Simulation summary

At the PBE0-D3(BJ)//ωB97X-D3(BJ) level, the gas-phase dissociative ionization e⁻ + Si(NEt2)(OMe)3 → Si(NEt2)(OMe)2⁺ + OCH3 + 2 e⁻ (remark: not checked against measurements) shows a reaction threshold energy from thermochemistry at 0 K of 10.53 eV.
At the DFT-PBEsol level, ZrB2 (zirconium diboride) in P6/mmm (AlB2-type crystal, [11-2-3] shear loading on (11-22), cell otherwise free to relax) shows a true stress in shear at 1.4% strain of 2.64 GPa, a true stress in shear at 3.5% strain of 6.57 GPa, a true stress in shear at 7% strain of 12.9 GPa, a true stress in shear at 10.5% strain of 18.8 GPa, a true stress in shear at 14% strain of 24.6 GPa and a true stress in shear at 17.5% strain of 30.0 GPa.
According to r²SCAN+rVV10, BuNH2 adsorbed on amorphous SiO2 with 4.1 F per nm² (0.69 intact molecules per nm²) (remark: distant slab atoms move, so it may depend on the cell's size; one small patch, and a learned potential made the glass; the surface is metastable, as it has a lower form) has a surface deformation energy of 2.08 eV, an energy cost of distorting the adsorbate from its free geometry to its adsorbed geometry of 0.05 eV, an interaction energy of the strained adsorbate and surface in the distortion/interaction analysis of -3.10 eV and an Ec^nl contribution to E_ads of -0.32 eV.
At the DFT-HSE06 level, interstitial Ni in BN in F-43m (neutral) shows a d(Ni–B) for the 2 closest B atoms of 1.79 angstrom, a spring constant along the Ni–B axis for each of the 2 nearest B atoms of 14.9 eV/Å², a d(Ni–B) for the 3rd nearest B atom of 1.91 angstrom, a Ni–B stretching force constant for the 3rd nearest B atom of 8.0 eV/Å², an interatomic distance r(Ni–N) to the 4th closest N atom of 1.96 angstrom and a spring constant along the line from nickel to the 4th closest nitrogen atom of 11.1 eV/Å².